First-principles data

Calculations on the reaction Ru(cymene)(chd·H)* + H2 → RuH(cymene)* + chd·H2 on methylated amorphous SiO2 (a model of SiOCH), with 2.8 Si-CH3 and 1.4 OH per nm², carrying the product of O-H* + Ru(cymene)(chd) → O-Ru(cymene)(chd·H)* (1.45 nm² cell, gas at 10 Pa) with transition-state theory on r2SCAN+rVV10 (remark: not checked against measurements; a higher saddle may lie on the way; a lower path may exist; one patch of a glass that a learned potential made; the slab may have a lower form) yield an Arrhenius activation energy at 250 °C, relative to the adsorbed state of 0.69 eV, a log10 of the first-order pre-exponential factor for reaction of the adsorbed species in s⁻¹ at 250 °C of 11.6, a log10 of the rate constant from the adsorbed state in s⁻¹ at 250 °C of 4.9, a log10 of the backward rate constant (s⁻¹) at 250 °C of 7.5 and a log10 of the reaction probability at 250 °C of -8.1.
Calculations on Co_{i} diffusion in rutile tin dioxide (path: the lowest for long-range travel along one line, charge +2) with r²SCAN (remark: the supercell may bias an open shell's anisotropy; not checked against measurements) yield a migration barrier at a hydrostatic volumetric strain of -1.5% of 0.247 eV, a migration barrier at a hydrostatic volumetric strain of +1.5% of 0.186 eV, an activation energy for migration under -2% biaxial strain in the (001) plane of 0.251 eV, an activation energy for migration under +2% biaxial strain in the (001) plane of 0.184 eV, an Em under [100] uniaxial stress at -1% strain (most favourable orientation) of 0.270 eV and an Em under [100] uniaxial stress at +1% strain (most favourable orientation) of 0.263 eV.